Relaxed structures from a DFT study of these cases:
- tetrakis(dimethylamido)zirconium adsorbed on a full inhibitor layer of acetylacetone (enol) (bound by Hacac + OH* → C5H7O2* + H2O; 3.0 per nm²) on hydroxylated monoclinic ZrO2(-111), with 4.5 bridging OH per nm²
- the reaction [C5H7O2]* + Zr(NMe2)4 → NMe2* + [C5H7O2]Zr(NMe2)3* (Zr(NMe2)4 = tetrakis(dimethylamido)zirconium) at a full inhibitor layer of acetylacetone (enol) (bound by Hacac + OH* → C5H7O2* + H2O; 3.0 per nm²) on hydroxylated monoclinic ZrO2(-111), with 4.5 bridging OH per nm²
- the reaction O-H* + Zr(NMe2)4 → O-Zr(NMe2)3* + HNMe2 (Zr(NMe2)4 = tetrakis(dimethylamido)zirconium) at a full inhibitor layer of acetylacetone (enol) (bound by Hacac + OH* → C5H7O2* + H2O; 3.0 per nm²) on hydroxylated monoclinic ZrO2(-111), with 4.5 bridging OH per nm²
- the reaction Zr(NMe2)4 → Zr(NMe2)3* + NMe2* (Zr(NMe2)4 = tetrakis(dimethylamido)zirconium) at a full inhibitor layer of acetylacetone (enol) (bound by Hacac + OH* → C5H7O2* + H2O; 3.0 per nm²) on hydroxylated monoclinic ZrO2(-111), with 4.5 bridging OH per nm²
- tetrakis(dimethylamido)zirconium adsorbed on a full inhibitor layer of acetylacetone (enol) (bound by Hacac + OH* → C5H7O2* + H2O; 3.0 per nm²), less one molecule per cell, on hydroxylated monoclinic ZrO2(-111), with 4.5 bridging OH per nm²
- the reaction O-H* + Zr(NMe2)4 → O-Zr(NMe2)3* + HNMe2 (Zr(NMe2)4 = tetrakis(dimethylamido)zirconium) at a full inhibitor layer of acetylacetone (enol) (bound by Hacac + OH* → C5H7O2* + H2O; 3.0 per nm²), less one molecule per cell, on hydroxylated monoclinic ZrO2(-111), with 4.5 bridging OH per nm²
- the reaction Zr(NMe2)4 → Zr(NMe2)3* + NMe2* (Zr(NMe2)4 = tetrakis(dimethylamido)zirconium) at a full inhibitor layer of acetylacetone (enol) (bound by Hacac + OH* → C5H7O2* + H2O; 3.0 per nm²), less one molecule per cell, on hydroxylated monoclinic ZrO2(-111), with 4.5 bridging OH per nm²
- the reaction [C5H7O2]* + Zr(NMe2)4 → NMe2* + [C5H7O2]Zr(NMe2)3* (Zr(NMe2)4 = tetrakis(dimethylamido)zirconium) at a full inhibitor layer of acetylacetone (enol) (bound by Hacac + OH* → C5H7O2* + H2O; 3.0 per nm²), less one molecule per cell, on hydroxylated monoclinic ZrO2(-111), with 4.5 bridging OH per nm²

They can include metastable forms and reference structures, such as a clean host or a free molecule. Learned potentials proposed many of the starting structures, and made any amorphous part.

A slab (C23H54N4O81Zr37), relaxed in r2SCAN+rVV10 with the first 45 atoms held:
199
Lattice="11.9703 0 0 -4.9808 11.1149 0 0 0 30" pbc="T T F"
H 0.136 2.003 6.001
H 6.455 5.707 6.001
H 0.808 9.414 6
H 7.439 2.711 6.131
H 1.79 6.416 6.131
H -3.862 10.115 6.135
O -0.314 2.757 6.399
O 6.005 6.461 6.4
O 0.357 10.167 6.4
O 7.946 3.331 6.665
O 2.297 7.037 6.664
O -3.355 10.739 6.665
O 10.665 0.424 7.316
O 5.014 4.129 7.315
O -0.636 7.834 7.316
O 4.149 0.677 7.63
O 8.146 0.699 7.563
Zr 9.684 2.355 7.648
O -1.501 4.382 7.631
O 2.496 4.404 7.561
Zr 4.033 6.059 7.648
O -3.155 8.109 7.562
O 4.819 8.087 7.63
Zr -1.617 9.764 7.648
Zr 3.741 2.632 8.046
Zr -1.91 6.337 8.046
Zr 4.411 10.042 8.046
Zr 6.226 0.108 8.101
Zr 0.575 3.813 8.1
Zr 6.894 7.518 8.101
O 1.751 2.014 8.175
O 8.07 5.719 8.178
O 2.42 9.424 8.178
Zr 0.501 0.4 8.405
Zr 6.821 4.106 8.405
Zr 1.17 7.811 8.405
O 5.89 2.14 8.743
O 0.24 5.845 8.743
O 6.559 9.55 8.743
O -0.659 2.231 9.026
O 5.661 5.936 9.027
O 0.01 9.641 9.027
O 8.57 3.07 9.241
O 2.919 6.775 9.241
O -2.731 10.48 9.241
O 3.801 3.022 9.978
O -1.844 6.73 9.98
O 4.465 10.408 9.984
O 6.679 0.186 10.311
O 1.028 3.897 10.316
O 7.347 7.602 10.312
O 0.243 0.315 10.545
O 6.562 4.017 10.546
O 0.916 7.729 10.544
Zr 5.55 2.034 10.841
Zr -0.09 5.743 10.849
Zr 6.229 9.442 10.845
O 4.243 0.461 11.017
O -1.399 4.172 11.031
O 4.915 7.877 11.055
Zr -0.282 2.34 11.186
Zr 6.048 6.036 11.178
Zr 0.396 9.747 11.171
Zr 8.629 3.555 11.256
Zr 2.971 7.257 11.278
Zr -2.677 10.965 11.265
O 9.735 1.731 11.408
O 4.093 5.435 11.434
O -1.55 9.147 11.438
Zr 8.428 0.151 11.561
Zr 2.771 3.867 11.563
Zr -2.87 7.569 11.564
O 8.14 5.574 11.85
O 1.789 1.868 11.868
O 2.457 9.269 11.896
O 7.301 1.987 12.084
O 1.648 5.705 12.096
O -3.999 9.404 12.091
O 4.505 2.871 12.42
O -1.107 6.623 12.432
O 5.232 10.36 12.424
O -0.235 2.777 13.216
O 6.12 6.5 13.177
O 0.474 10.294 13.193
O 9.01 3.629 13.445
O 3.317 7.336 13.505
O -2.357 11.049 13.47
O 8.11 0.068 13.653
O 2.458 3.776 13.662
O -3.187 7.46 13.666
Zr 1.533 1.765 14.008
O 6.529 3.902 14.038
Zr 7.88 5.446 13.989
Zr 2.188 9.192 14.061
Zr 7.723 2.072 14.236
O 0.91 7.586 14.247
Zr 2.062 5.759 14.322
Zr -3.566 9.458 14.288
O 0.267 0.168 14.397
Zr 4.572 3.323 14.355
Zr -1.081 7.007 14.381
Zr 5.233 10.709 14.375
O 6.424 8.881 14.616
O 0.118 5.189 14.707
O 5.836 1.561 14.829
Zr 5.069 7.308 14.779
Zr -0.569 10.995 14.81
Zr -1.304 3.575 14.876
O 4.126 5.263 14.943
O -1.528 9.032 14.856
O 9.748 1.549 14.959
O 3.336 1.751 15.071
O -2.322 5.472 15.107
O 3.977 9.204 15.108
O 0.56 2.652 15.662
O 6.868 6.281 15.652
O 1.104 10 15.681
O 8.195 3.287 16.021
H 7.336 6.783 16.326
O 2.248 6.421 16.392
O -3.526 9.765 16.442
H 0.475 2.184 16.498
H 5.902 4.616 16.731
H 1.28 10.018 16.678
H -2.272 7.485 16.786
H 5.798 2.848 16.872
H -0.48 7.431 16.931
O 4.875 7.404 16.943
H 10.914 0.214 17.041
O 3.897 0.033 17.153
H 7.75 0.575 17.193
O -1.328 3.493 17.159
C 7.73 3.656 17.152
H 6.027 9.545 17.192
C 6.249 3.747 17.3
H 1.135 4.166 17.256
C -4.05 10.578 17.258
H 3.307 2.859 17.357
C 2.447 5.822 17.499
C -1.43 7.35 17.483
H 3.391 9.34 17.498
C 6.443 10.491 17.542
C 3.016 0.801 17.7
C 1.657 0.493 17.868
H -1.513 6.322 17.868
H 6.28 1.18 17.96
C 1.343 4.948 17.991
C 4.71 6.745 18.008
C 7.116 0.494 18.093
H 0.429 5.539 18.056
C 3.447 2.151 18.18
C 9.951 3.69 18.196
C 8.565 3.922 18.229
H 5.938 3.856 18.337
C 3.592 5.954 18.291
N 1.656 10.254 18.284
C 2.788 9.348 18.415
H 1.089 1.177 18.49
H 4.494 2.146 18.461
N -1.469 8.327 18.53
H 6.729 6.455 18.621
H 2.445 8.332 18.601
H 6.233 10.62 18.607
H -3.563 8.366 18.845
H 7.728 0.843 18.941
H 2.845 2.49 19.022
H 1.56 4.509 18.963
C 5.801 6.858 19.037
H 8.109 4.137 19.187
H 3.587 5.434 19.24
Zr -0.229 9.819 19.176
H 5.98 7.914 19.253
H 3.444 9.641 19.252
H -0.386 3.053 19.425
C -2.623 8.156 19.378
C -1.296 3.643 19.52
H -1.007 4.654 19.821
H -2.691 7.129 19.777
H 5.568 6.334 19.963
H -0.278 6.748 20.114
H -2.573 8.826 20.246
H 10.04 3.234 20.307
N 4.014 0.214 20.418
H 5.948 1.055 20.429
H 1.411 6.62 20.643
N 0.597 8.572 20.618
H -2.994 10.836 20.653
H 4.652 2.2 20.79
C 0.458 7.151 20.811
C 4.981 1.156 20.934
C 2.754 0.353 21.104
H 2.382 1.391 21.058
H 1.729 10.18 21.372
H 2.526 8.607 21.487
C 1.551 9.117 21.558
H 0.136 6.904 21.837
H 5.157 1.02 22.013
H 2.833 0.091 22.171
H 1.209 9.017 22.601

A slab (C23H54N4O81Zr37), relaxed in r2SCAN+rVV10 with the first 45 atoms held:
199
Lattice="11.9703 0 0 -4.9808 11.1149 0 0 0 30" pbc="T T F"
H 0.136 2.003 6.001
H 6.455 5.707 6.001
H 0.808 9.414 6
H 7.439 2.711 6.131
H 1.79 6.416 6.131
H -3.862 10.115 6.135
O -0.314 2.757 6.399
O 6.005 6.461 6.4
O 0.357 10.167 6.4
O 7.946 3.331 6.665
O 2.297 7.037 6.664
O -3.355 10.739 6.665
O 10.665 0.424 7.316
O 5.014 4.129 7.315
O -0.636 7.834 7.316
O 4.149 0.677 7.63
O 8.146 0.699 7.563
Zr 9.684 2.355 7.648
O -1.501 4.382 7.631
O 2.496 4.404 7.561
Zr 4.033 6.059 7.648
O -3.155 8.109 7.562
O 4.819 8.087 7.63
Zr -1.617 9.764 7.648
Zr 3.741 2.632 8.046
Zr -1.91 6.337 8.046
Zr 4.411 10.042 8.046
Zr 6.226 0.108 8.101
Zr 0.575 3.813 8.1
Zr 6.894 7.518 8.101
O 1.751 2.014 8.175
O 8.07 5.719 8.178
O 2.42 9.424 8.178
Zr 0.501 0.4 8.405
Zr 6.821 4.106 8.405
Zr 1.17 7.811 8.405
O 5.89 2.14 8.743
O 0.24 5.845 8.743
O 6.559 9.55 8.743
O -0.659 2.231 9.026
O 5.661 5.936 9.027
O 0.01 9.641 9.027
O 8.57 3.07 9.241
O 2.919 6.775 9.241
O -2.731 10.48 9.241
O 3.807 3.017 9.983
O -1.852 6.71 9.978
O 4.469 10.429 9.98
O 6.679 0.194 10.317
O 1.029 3.895 10.311
O 7.346 7.596 10.313
O 0.242 0.313 10.544
O 6.565 4.021 10.544
O 0.911 7.726 10.545
Zr -0.091 5.736 10.842
Zr 6.22 9.446 10.842
Zr 5.563 2.037 10.851
O 4.251 0.467 11.035
O -1.404 4.166 11.044
O 4.916 7.872 11.028
Zr -0.271 2.332 11.175
Zr 6.044 6.04 11.177
Zr 0.389 9.75 11.193
Zr 8.624 3.546 11.272
Zr 2.972 7.263 11.262
Zr -2.671 10.967 11.256
O 9.744 1.726 11.43
O 4.097 5.443 11.43
O -1.563 9.14 11.42
Zr 8.421 0.162 11.566
Zr 2.782 3.863 11.563
Zr -2.874 7.561 11.554
O 1.816 1.866 11.851
O 8.113 5.555 11.886
O 2.461 9.28 11.869
O 7.298 2 12.103
O 1.658 5.7 12.079
O -3.999 9.405 12.082
O 4.557 2.929 12.439
O -1.115 6.62 12.412
O 5.182 10.29 12.424
O -0.2 2.8 13.181
O 6.121 6.536 13.204
O 0.442 10.209 13.219
O 8.964 3.622 13.502
O 3.322 7.361 13.478
O -2.298 11.051 13.455
O -3.199 7.474 13.637
O 8.108 0.069 13.666
O 2.451 3.754 13.654
Zr 1.551 1.751 13.995
Zr 7.852 5.47 14.038
Zr 2.195 9.178 14.013
O 0.22 0.191 14.094
O 0.909 7.571 14.216
Zr -3.579 9.475 14.233
Zr 7.718 2.047 14.332
O 6.58 3.87 14.341
Zr 2.073 5.76 14.266
Zr 4.57 3.301 14.389
Zr -1.092 7.008 14.357
Zr 5.238 10.729 14.361
O 5.772 1.474 14.716
O 0.119 5.177 14.653
Zr -1.244 3.607 14.79
Zr 5.054 7.311 14.814
O 6.484 8.953 14.785
O 9.79 1.56 14.934
O 4.106 5.302 14.856
O -1.563 8.952 14.929
Zr -0.64 10.996 14.876
O 3.314 1.794 15.122
O -2.343 5.493 15.087
O 3.981 9.194 15.113
O 0.516 2.539 15.682
O 6.804 6.341 15.671
O 1.121 9.934 15.658
O -3.066 10.618 16.069
H 1.009 3.045 16.334
O 2.147 6.32 16.333
O 7.983 2.585 16.452
H 6.931 6.297 16.621
H 1.306 9.946 16.598
H 11.487 0.627 16.806
O -1.453 3.811 16.945
H 4.856 4.633 16.85
H -0.184 7.927 16.861
O 4.628 7.326 16.984
O 4.385 0.054 17.123
H 6.593 9.976 17.057
H -0.249 6.167 17.195
C -3.526 11.016 17.187
H 3.037 10.995 17.186
H 5.111 2.91 17.31
C 1.703 7.055 17.267
C 6.967 10.943 17.404
H 6.532 0.776 17.5
C 8.331 1.936 17.488
H 6.392 4.09 17.533
C 0.217 7.113 17.485
C 5.306 3.961 17.595
H 8.772 6.692 17.64
C 7.576 0.681 17.796
H 8.306 5.01 17.938
C 3.96 7.891 17.897
C 10.434 3.16 18.025
C 3.69 0.363 18.136
C 2.564 7.805 18.071
C 2.289 0.372 18.2
C 9.395 2.279 18.335
H 2.836 4.745 18.365
C 8.603 5.941 18.429
H 6.696 11.098 18.447
H -0.044 7.357 18.516
H 4.733 9.773 18.471
H 0.478 2.803 18.593
H 3.096 3.036 18.737
H 7.66 0.391 18.843
N 4.813 4.252 18.929
H -2.384 5.754 18.893
H 2.134 8.357 18.899
H 5.754 8.406 18.936
C 4.723 8.752 18.864
C -0.397 3.327 18.995
C 3.383 4.058 19.028
H 1.831 0.657 19.137
H -0.131 4.383 19.069
H 5.009 1.65 19.226
H 9.479 1.721 19.259
H 8.164 8.43 19.279
C 4.455 0.719 19.382
N 7.632 6.381 19.409
H 0.21 11.053 19.591
H 4.261 8.78 19.85
H -0.616 2.928 19.984
C 8.061 7.621 20.022
H 3.035 4.222 20.052
H 3.803 0.844 20.245
Zr 6.136 5.184 20.206
H -2.924 7.512 20.506
H 3.382 6.524 20.576
H 7.346 7.951 20.78
H 7.214 1.638 21.184
N 7.234 3.758 21.226
H 9.24 3.092 21.262
H 9.025 4.849 21.27
H 5.634 2.411 21.386
C 8.608 3.91 21.643
C 3.779 6.677 21.584
C 6.69 2.49 21.652
N 5.154 6.243 21.677
H 3.674 7.748 21.818
H 3.127 6.134 22.288
H 6.77 2.359 22.742
H 8.707 3.905 22.741
H 6.743 6.137 23.045
C 5.711 6.494 22.988
H 5.715 7.569 23.227
H 5.14 5.987 23.781

A slab (C23H54N4O81Zr37), relaxed in r2SCAN+rVV10 with the first 45 atoms held:
199
Lattice="11.9703 0 0 -4.9808 11.1149 0 0 0 30" pbc="T T F"
H 0.136 2.003 6.001
H 6.455 5.707 6.001
H 0.808 9.414 6
H 7.439 2.711 6.131
H 1.79 6.416 6.131
H -3.862 10.115 6.135
O -0.314 2.757 6.399
O 6.005 6.461 6.4
O 0.357 10.167 6.4
O 7.946 3.331 6.665
O 2.297 7.037 6.664
O -3.355 10.739 6.665
O 10.665 0.424 7.316
O 5.014 4.129 7.315
O -0.636 7.834 7.316
O 4.149 0.677 7.63
O 8.146 0.699 7.563
Zr 9.684 2.355 7.648
O -1.501 4.382 7.631
O 2.496 4.404 7.561
Zr 4.033 6.059 7.648
O -3.155 8.109 7.562
O 4.819 8.087 7.63
Zr -1.617 9.764 7.648
Zr 3.741 2.632 8.046
Zr -1.91 6.337 8.046
Zr 4.411 10.042 8.046
Zr 6.226 0.108 8.101
Zr 0.575 3.813 8.1
Zr 6.894 7.518 8.101
O 1.751 2.014 8.175
O 8.07 5.719 8.178
O 2.42 9.424 8.178
Zr 0.501 0.4 8.405
Zr 6.821 4.106 8.405
Zr 1.17 7.811 8.405
O 5.89 2.14 8.743
O 0.24 5.845 8.743
O 6.559 9.55 8.743
O -0.659 2.231 9.026
O 5.661 5.936 9.027
O 0.01 9.641 9.027
O 8.57 3.07 9.241
O 2.919 6.775 9.241
O -2.731 10.48 9.241
O 3.798 3.017 9.98
O -1.844 6.721 9.983
O 4.467 10.411 9.979
O 6.676 0.186 10.313
O 1.028 3.898 10.318
O 7.348 7.6 10.312
O 0.243 0.316 10.545
O 6.562 4.017 10.544
O 0.915 7.726 10.544
Zr 5.55 2.035 10.842
Zr 6.229 9.44 10.843
Zr -0.088 5.742 10.851
O 4.246 0.462 11.029
O -1.398 4.172 11.038
O 4.917 7.871 11.051
Zr -0.28 2.339 11.194
Zr 6.049 6.035 11.175
Zr 0.395 9.745 11.176
Zr 8.63 3.556 11.256
Zr 2.973 7.249 11.273
Zr -2.678 10.966 11.262
O 9.736 1.73 11.415
O 4.092 5.43 11.427
O -1.554 9.148 11.429
Zr 8.427 0.151 11.555
Zr 2.769 3.866 11.567
Zr -2.868 7.568 11.563
O 1.791 1.866 11.873
O 8.136 5.57 11.851
O 2.463 9.259 11.887
O 7.302 1.993 12.083
O 1.646 5.705 12.103
O -3.992 9.405 12.082
O 4.513 2.882 12.423
O -1.09 6.639 12.438
O 5.211 10.336 12.412
O -0.231 2.788 13.221
O 6.115 6.49 13.181
O 0.473 10.243 13.2
O 9.001 3.637 13.455
O 3.306 7.323 13.503
O -2.332 11.059 13.485
O 8.1 0.06 13.639
O 2.455 3.773 13.665
O -3.2 7.455 13.655
Zr 1.523 1.764 14.016
Zr 7.869 5.451 13.996
Zr 2.198 9.173 14.04
O 6.54 3.89 14.107
Zr 7.723 2.061 14.235
O 0.248 0.152 14.258
Zr 2.067 5.749 14.337
Zr -3.575 9.455 14.275
Zr 4.567 3.318 14.361
Zr -1.081 7.002 14.39
O 0.929 7.576 14.365
Zr 5.228 10.706 14.36
O 6.432 8.87 14.625
O 0.116 5.175 14.706
O 5.813 1.535 14.778
Zr 5.073 7.309 14.788
Zr -0.595 11.015 14.811
O 9.739 1.537 14.928
Zr -1.314 3.583 14.882
O 4.136 5.261 14.937
O -1.539 9.001 14.86
O 3.311 1.785 15.111
O -2.338 5.498 15.121
O 3.978 9.194 15.085
O 0.455 2.535 15.657
O 6.837 6.247 15.682
O 1.161 10.06 15.683
O 8.259 3.215 16.063
H 7.337 6.765 16.319
O -3.544 9.916 16.372
O 2.326 6.287 16.458
H 0.601 2.483 16.602
H 1.112 9.729 16.582
H 5.848 4.315 16.811
H 11.07 0.453 16.866
O 4.856 7.513 16.943
H 5.961 2.547 17.038
H -0.895 8.394 17.005
O -1.087 11.011 16.962
H 2.332 3.579 17.148
O -1.253 3.759 17.126
C 7.795 3.605 17.184
H 6.012 9.804 17.184
H -0.682 6.641 17.307
C -3.999 10.682 17.273
C 6.32 3.515 17.398
H 0.87 4.488 17.513
C 2.683 5.623 17.482
H 0.681 7.73 17.494
C 6.484 10.744 17.481
C -0.399 7.656 17.652
H 2.944 10.298 17.656
C 1.919 4.374 17.785
C 3.218 0.487 17.854
C 1.83 0.363 18.049
C 4.795 6.837 18.011
C 10.022 4.069 18.139
H 2.636 8.617 18.108
H 4.096 2.369 18.215
C 8.621 4.079 18.199
C 3.762 5.946 18.317
H 6.047 3.651 18.443
H 6.838 6.551 18.514
C 2.901 9.602 18.508
H 6.219 10.983 18.513
H -2.716 8.522 18.655
C 3.966 1.428 18.755
H 2.023 4.062 18.824
H 1.388 0.943 18.85
H -2.566 6.782 18.935
H 3.928 9.514 18.9
H 4.958 1.027 18.966
C 5.945 6.994 18.968
N -0.746 7.855 19.047
H 8.159 4.357 19.136
H 6.154 8.056 19.118
H 7.306 0.99 19.22
H -0.65 5.367 19.239
H 3.859 5.371 19.229
C -2.178 7.765 19.246
C -1.185 4.422 19.386
N 1.972 10.039 19.533
H -0.436 3.653 19.583
H 3.433 1.639 19.681
H 5.768 6.515 19.93
C 7.312 0.235 20.025
H -1.836 4.528 20.252
H -2.435 7.906 20.3
Zr 0.649 8.669 20.351
H 8.329 0.244 20.452
H -1.567 10.417 20.452
H 6.619 0.562 20.805
H 2.01 5.123 21.079
H 3.867 6.749 21.243
H 0.353 5.713 21.304
N 1.807 7.224 21.266
H 3.491 8.474 21.395
C -1.441 10.399 21.542
C 1.393 5.881 21.592
C 3.167 7.472 21.691
H 3.69 0.322 21.875
N -0.34 9.539 21.919
H -2.397 10.052 21.965
H 1.478 5.683 22.672
H 3.274 7.388 22.784
C -0.185 9.432 23.349
H 0.64 8.759 23.589
H -1.096 9.04 23.828
H 0.025 10.409 23.81

A slab (C15H30O81Zr36), relaxed in r2SCAN+rVV10 with the first 45 atoms held:
162
Lattice="11.9703 0 0 -4.9808 11.1149 0 0 0 27.5" pbc="T T F"
H 0.136 2.003 6.001
H 6.455 5.707 6.001
H 0.808 9.414 6
H 7.439 2.711 6.131
H 1.79 6.416 6.131
H -3.862 10.115 6.135
O -0.314 2.757 6.399
O 6.005 6.461 6.4
O 0.357 10.167 6.4
O 7.946 3.331 6.665
O 2.297 7.037 6.664
O -3.355 10.739 6.665
O 10.665 0.424 7.316
O 5.014 4.129 7.315
O -0.636 7.834 7.316
O 4.149 0.677 7.63
O 8.146 0.699 7.563
Zr 9.684 2.355 7.648
O -1.501 4.382 7.631
O 2.496 4.404 7.561
Zr 4.033 6.059 7.648
O -3.155 8.109 7.562
O 4.819 8.087 7.63
Zr -1.617 9.764 7.647
Zr 3.741 2.632 8.046
Zr -1.91 6.337 8.046
Zr 4.411 10.042 8.046
Zr 6.226 0.108 8.101
Zr 0.575 3.813 8.1
Zr 6.894 7.518 8.101
O 1.751 2.014 8.175
O 8.07 5.719 8.178
O 2.42 9.424 8.178
Zr 0.501 0.4 8.405
Zr 6.821 4.106 8.405
Zr 1.17 7.811 8.405
O 5.89 2.14 8.743
O 0.24 5.845 8.743
O 6.559 9.55 8.743
O -0.659 2.231 9.026
O 5.661 5.936 9.027
O 0.01 9.641 9.027
O 8.57 3.07 9.241
O 2.919 6.775 9.241
O -2.731 10.48 9.241
O 3.8 3.024 9.98
O -1.845 6.718 9.981
O 4.47 10.42 9.978
O 6.676 0.187 10.316
O 1.028 3.898 10.314
O 7.347 7.602 10.308
O 0.243 0.315 10.545
O 6.562 4.021 10.542
O 0.913 7.725 10.545
Zr 5.552 2.038 10.844
Zr -0.085 5.739 10.849
Zr 6.225 9.441 10.841
O 4.249 0.464 11.027
O -1.4 4.172 11.038
O 4.912 7.869 11.029
Zr -0.276 2.336 11.191
Zr 6.046 6.04 11.168
Zr 0.391 9.748 11.187
Zr 8.63 3.554 11.257
Zr 2.971 7.25 11.272
Zr -2.675 10.972 11.259
O 9.741 1.726 11.426
O 4.098 5.434 11.436
O -1.558 9.149 11.422
Zr 8.425 0.151 11.555
Zr 2.771 3.868 11.567
Zr -2.867 7.57 11.554
O 1.801 1.873 11.865
O 8.13 5.572 11.852
O 2.457 9.261 11.885
O 7.301 1.999 12.082
O 1.65 5.7 12.101
O -3.991 9.403 12.079
O 4.517 2.892 12.424
O -1.088 6.648 12.427
O 5.19 10.291 12.416
O -0.218 2.804 13.206
O 6.131 6.553 13.179
O 0.45 10.213 13.224
O 8.992 3.642 13.462
O 3.306 7.321 13.501
O -2.296 11.063 13.464
O 8.1 0.068 13.637
O -3.191 7.472 13.645
O 2.46 3.769 13.673
Zr 1.535 1.759 14.009
Zr 7.866 5.467 13.991
Zr 2.201 9.171 14.032
O 0.226 0.172 14.083
O 6.541 3.906 14.121
Zr 7.713 2.061 14.245
Zr -3.564 9.479 14.241
Zr 2.071 5.745 14.344
Zr 4.566 3.316 14.364
Zr -1.078 7.001 14.378
O 0.939 7.56 14.378
Zr 5.239 10.734 14.352
O 5.794 1.53 14.748
O 0.101 5.167 14.663
Zr -1.298 3.593 14.845
Zr 5.081 7.32 14.789
O 6.508 8.925 14.798
O 9.745 1.547 14.918
O 4.142 5.287 14.929
O -1.544 8.972 14.928
Zr -0.619 11.004 14.864
O 4.008 9.193 15.045
O 3.312 1.789 15.125
O -2.351 5.506 15.11
O 0.433 2.493 15.66
O 6.818 6.249 15.691
O 1.186 10.043 15.665
O 8.162 3.106 16.132
O -3.176 10.522 16.133
H 7.338 6.734 16.337
H 0.739 2.696 16.544
O 2.192 6.045 16.506
H 1.281 9.926 16.611
H 5.745 4.332 16.829
H 11.364 0.584 16.868
O 4.681 7.466 16.909
O 4.308 0.088 17.099
H 5.855 2.572 17.13
O -1.329 3.864 17.071
C 7.701 3.646 17.185
H 6.484 9.944 17.151
C -3.626 10.998 17.222
H 2.444 3.382 17.385
C 6.228 3.554 17.438
C 6.867 10.917 17.472
C 2.603 5.478 17.561
H 0.892 4.201 17.685
C 1.949 4.184 17.952
C 9.929 4.401 17.972
C 4.622 6.876 18.024
C 3.608 0.5 18.066
C 8.532 4.327 18.078
C 2.204 0.467 18.163
C 3.648 5.938 18.377
H 5.973 3.746 18.479
H 6.611 11.098 18.516
H -0.643 5.896 18.58
H 6.676 6.896 18.577
H 8.072 4.781 18.945
H 2.071 3.96 19.012
C -1.292 5.149 19.046
C 5.716 7.202 19.006
H 1.763 0.844 19.077
H 5.431 0.965 19.098
H 5.759 8.283 19.148
C 4.358 1.055 19.255
H 3.776 5.437 19.327
H 4.104 2.11 19.395
H -0.643 4.455 19.584
H -1.958 5.636 19.756
H 5.583 6.71 19.969
H 4.072 0.531 20.169
